DFT results

Calculations on the reaction Ni(dmap)* → Ni(CH3N(CH3)CHCH(CH3)O)* + H* on Si-terminated NiSi2(111) (dmap: 1-dimethylamino-2-propoxide) with optB88-vdW//rev-vdW-DF2 (remark: this method puts whole depositions too far uphill) yield a surface reaction energy ΔE, each adsorbate in its own cell of 0.45 eV.
With HSE06-D3(BJ)//r2SCAN+rVV10, we obtain for the reaction O-H* + TiCl4 → O-TiCl3* + HCl at a full inhibitor layer of bis(dimethylamino)dimethylsilane (bound by SiMe2(NMe2)2 + H* → SiC4H12N* + C2H7N; 2.1 per nm²), less one molecule per cell, on amorphous SiO2 with 4.1 OH per 100 Å² of surface (1.45 nm² supercell) (remark: not checked against measurements; one patch of a glass that a learned potential made; the reference layer relaxed to a lower form; the slab has a lower form) a reaction energy with the products still adsorbed, referenced to the separated reactants of -0.17 eV and a ΔE, separated reactants → separated products of 0.05 eV.
With rev-vdW-DF2, we obtain for the reaction Ta((CH3)3CNH)N* + H* → TaN* + (CH3)3CNH2* on N-terminated ε-TaN(10-11) (remark: this method puts whole depositions too far uphill) a surface reaction energy ΔE, each adsorbate in its own cell of 1.08 eV.
With RPBE//rev-vdW-DF2, we obtain for the surface reaction cyclo[CH(SiCl2)CHCHCHCH](ads) → Cp(ads) + SiCl2(ads) on δ-Ni2Si(100) with Ni termination (b < a < c setting) (remark: not checked against measurements) a surface reaction energy ΔE, each adsorbate in its own cell of 0.26 eV.
With rev-vdW-DF2, we obtain for the reaction SiFI* → SiI* + F* on Si-terminated ZrSi2(021) (axes c < a < b) (remark: not checked against measurements) a surface reaction energy ΔE, each adsorbate in its own cell of -0.38 eV.
Calculations on the reaction cyclo[C(CHCH3)CCHCHCH]* → cyclo[C(CHCH2)CCHCHCH]* + H* on Ru(10-15) with r2SCAN+rVV10//rev-vdW-DF2 (remark: not checked against measurements) yield a surface reaction energy ΔE, each adsorbate in its own cell of -0.75 eV.
Calculations on the reaction O-H* + HfCp(NMe2)3 → O-Hf(C5H5)(NMe2)2* + HNMe2 (HfCp(NMe2)3 = (cyclopentadienyl)tris(dimethylamido)hafnium) on amorphous Ta2O5 with 4.7 OH per nm² (1.27 nm² cell) with r2SCAN+rVV10 (remark: not checked against measurements; one patch of a glass that a learned potential made; the slab has a lower form) yield a reaction energy with the products still adsorbed, referenced to the separated reactants of -2.77 eV, a ΔE, separated reactants → separated products of -1.79 eV, a ΔE_r for non-interacting reactants going to non-interacting products, with the surface annealed of -1.93 eV and a desorption energy of the gaseous by-product of 0.98 eV.
Calculations on the reaction Al-O + CH3OH → Al-OCH3 + H-O of one molecule with one Al-O bond in Al2O3 (amorphous) (for cleavage of one 2.08 Å bond selected for a low transition-state energy, where the attacked Al has 5 O neighbors and the departing O has 3 Al neighbors, with angles of 88° and 125° to the bond at that O) with r2SCAN on r2SCAN+rVV10 geometries (remark: the same calculation in r2SCAN+rVV10 missed its lab check on reaction energies; a learned potential made the glass; other bonds change too; the search is unsure in glasses with a metal; the attacked bond doesn't fully break) yield a reaction energy ΔE referenced to the isolated molecule and the bare glass, negative if favorable of 1.07 eV.
Calculations on the reaction BCl3 → BCl2* + Cl* on amorphous HfO2 with 6.7 OH per nm² (1.19 nm² cell) with ωB97M-V//r2SCAN+rVV10 (remark: not checked against measurements; one patch of a glass that a learned potential made; other bonds change too) yield a reaction energy with the products still adsorbed, referenced to the separated reactants of -2.19 eV.
Calculations on the bond-breaking step that turns adsorbed AlHF2 into adsorbed AlHF plus fluorine adatom on Al/Co-terminated CoAl(110) with RPBE//rev-vdW-DF2 (remark: this method puts whole depositions too far uphill) yield a surface reaction energy ΔE, each adsorbate in its own cell of 0.70 eV.
Calculations on the reaction HN(CH3)2* → N(CH3)2* + H* on Si-terminated NbSi2(10-12) with rev-vdW-DF2 (remark: not checked against measurements) yield a surface reaction energy ΔE, each adsorbate in its own cell of -0.63 eV.
Calculations on the reaction Mo(CH2CHCH2)(Cp)* → Mo(Cp)* + CH2CHCH2* on Mo(111) with optB88-vdW//rev-vdW-DF2 (remark: this method puts whole depositions too far uphill) yield a surface reaction energy ΔE, each adsorbate in its own cell of -0.62 eV.